formula; functional; remark; log10 of the forward rate constant in s⁻¹ at 200 °C; log10 of the forward rate constant in s⁻¹ at 300 °C; log10 of the forward rate constant in s⁻¹ at 400 °C; log10 of the backward rate constant in site⁻¹ s⁻¹ at 300 °C and unit coverages; log₁₀ of the surface reaction probability per collision from the gas phase at 300 °C
surface reaction HCN_ads → CH_ads + N_ads on tetragonal MoSi₂(110) terminated by both Mo and Si atoms; harmonic transition-state theory on r2SCAN+rVV10//rev-vdW-DF2; the same calculation in rev-vdW-DF2 missed its lab check on barriers; -1.2; 1.4; 3.3; -12.9; 0.0